DFT results

Al6CuRu7 in P4/mmm
functional: vdW-DF3-opt1
density of states within about 0.4 eV of the Fermi level: 0.891 states/eV per atom

Se4Ti5 in I4/m, Pb incorporated on the Ti sublattice (PbTi) (7-fold site), 1/15 substitution
functional: MS1
density of states within about 0.4 eV of the Fermi level: 0.649 states/eV per atom

F6NaRh in Fm-3m, O incorporated on the F sublattice (OF), doped with 4.17% oxygen
functional: LDA
remark: doubtful: the average over energy may be far from the value at the Fermi level itself, and can even change the other way
density of states within about 0.4 eV of the Fermi level: 0.551 states/eV per atom

Mg2ScY3 in P4/mmm, neutral Sc-on-Mg antisite (ScMg), calculated in a cell of 54 atoms
functional: r2SCAN+rVV10
density of states within about 0.4 eV of the Fermi level: 1.252 states/eV per atom

Au3Pd4Y in Pmma, Ag incorporated on the Pd sublattice (AgPd) (site 1 of 2), 1/16 substitution
functional: r2SCAN
density of states within about 0.4 eV of the Fermi level: 0.304 states/eV per atom

ordered Sn0.1875Ge0.8125 in Cm, neutral Sn vacancy (VSn) (site 3 of 3), calculated in a cell of 48 atoms
functional: BEEF-vdW
remark: doubtful: a label or description may not fit the structure that was computed
density of states within about 0.4 eV of the Fermi level: 0.157 states/eV per atom

Mo4TaW2 in I4mm, neutral W vacancy (VW) (8-fold site), calculated in a cell of 35 atoms
functional: BEEF-vdW
density of states within about 0.4 eV of the Fermi level: 0.609 states/eV per atom

Pd3Se2 in R3, Br substituting for Se, 1 in 14
functional: HSE06
density of states within about 0.4 eV of the Fermi level: 0.305 states/eV per atom

PdPtSTe3, Ni incorporated on the Pt sublattice (NiPt) in a sheet, 1/4 substitution
functional: r2SCAN+rVV10
density of states within about 0.4 eV of the Fermi level: 0.411 states/eV per atom

AsLa6Sb2Te3 in P-1, neutral As-on-Sb antisite (AsSb), calculated in a cell of 36 atoms
functional: PBEsol
density of states within about 0.4 eV of the Fermi level: 0.453 states/eV per atom

Se8Ta3W, neutral Ta vacancy (VTa) (site 1 of 3) in a sheet, calculated in a cell of 36 atoms
functional: r2SCAN
density of states within about 0.4 eV of the Fermi level: 0.458 states/eV per atom

S2Se2SnV in P-3m1, Ga incorporated on the vanadium sublattice (Ga_V), 1/4 substitution
functional: rVV10
density of states within about 0.4 eV of the Fermi level: 0.448 states/eV per atom
spin polarisation near the Fermi level: 56.05 %
net spin moment of the cell: 2.082 μB
largest spin moment on one atom: 0.969 μB

Al3La9N2 in P-3m1
functional: HSE12s
density of states within about 0.4 eV of the Fermi level: 0.655 states/eV per atom

Mo3Se6TaTe2 in Cm, neutral Se vacancy (VSe) (site 3 of 6), calculated in a cell of 24 atoms
functional: r2SCAN+rVV10
remark: doubtful: the average over energy may be far from the value at the Fermi level itself, and can even change the other way
density of states within about 0.4 eV of the Fermi level: 0.217 states/eV per atom

AgCu2SbSe4 in I-42m
functional: r2SCAN-L
density of states within about 0.4 eV of the Fermi level: 0.288 states/eV per atom

Co4MoNb in P-3m1
functional: LDA+SOC
density of states within about 0.4 eV of the Fermi level: 1.544 states/eV per atom

S3Se2TeZr3 in P3m1, Sc incorporated on the Zr sublattice (ScZr) (next to 6 S), 1/12 substitution
functional: r2SCAN+rVV10
density of states within about 0.4 eV of the Fermi level: 0.191 states/eV per atom

Ag4Mg6Y in P-6m2, Li incorporated on the Mg sublattice (LiMg) (4-fold site), 1/18 substitution
functional: GAM
density of states within about 0.4 eV of the Fermi level: 0.435 states/eV per atom

Ge2PdRhSr in P4/nmm, neutral Ge-on-Pd antisite (GePd), calculated in a cell of 30 atoms
functional: r2SCAN+SOC
density of states within about 0.4 eV of the Fermi level: 0.358 states/eV per atom

GaMgPdRh in F-43m
functional: HISS
density of states within about 0.4 eV of the Fermi level: 0.297 states/eV per atom

As2Ba2NNi2 in P-1
functional: r2SCAN
density of states within about 0.4 eV of the Fermi level: 0.584 states/eV per atom

Heusler Co2GaMn, Hf incorporated on the Mn sublattice (HfMn), doped with 25% hafnium
functional: r2SCAN+rVV10
density of states within about 0.4 eV of the Fermi level: 0.661 states/eV per atom
spin polarisation near the Fermi level: 14.62 %
net spin moment of the cell: 14.03 μB
largest spin moment on one atom: 3.138 μB

MoSi8TaW2 in C2/m
functional: HSE06
density of states within about 0.4 eV of the Fermi level: 0.169 states/eV per atom

B2 RuTi in Pm-3m
functional: LDA
density of states within about 0.4 eV of the Fermi level: 0.300 states/eV per atom

Mo3S8SrW3 in P1
functional: mBEEF
remark: doubtful: the cells may differ in a second way, such as a distortion that only some of them made, so their differences needn't come from the stated change
density of states within about 0.4 eV of the Fermi level: 0.400 states/eV per atom

Mg2Pd3Sn2 in R3m, Cd incorporated on the Pd sublattice (CdPd) (site 2 of 3), 1/12 substitution
functional: SCAN
density of states within about 0.4 eV of the Fermi level: 0.363 states/eV per atom

C6GeSi5Sn2 in P1
functional: r2SCAN
density of states within about 0.4 eV of the Fermi level: 0.091 states/eV per atom

Ga2PdY in Cmcm, neutral Pd-on-Y antisite (PdY), calculated in a cell of 32 atoms
functional: PBEsol
density of states within about 0.4 eV of the Fermi level: 0.447 states/eV per atom

Bi2ClEuO4 in P4/mmm, neutral Eu vacancy (VEu), calculated in a cell of 32 atoms
functional: r2SCAN
density of states within about 0.4 eV of the Fermi level: 0.448 states/eV per atom
spin polarisation near the Fermi level: 75.71 %
net spin moment of the cell: 15 μB
largest spin moment on one atom: 5.787 μB

monoclinic C5V6 in C2/m, neutral vanadium vacancy (Vac_V) (site 2 of 2), calculated in a cell of 33 atoms
functional: r2SCAN+rVV10
density of states within about 0.4 eV of the Fermi level: 0.422 states/eV per atom

AgBr3Rb in I4/m
functional: r2SCAN
density of states within about 0.4 eV of the Fermi level: 0.236 states/eV per atom

Ta5NbAs3P3 in P3m1, neutral As vacancy (site 2 of 3), 36-atom cell
functional: optB88-vdW
density of states within about 0.4 eV of the Fermi level: 0.296 states/eV per atom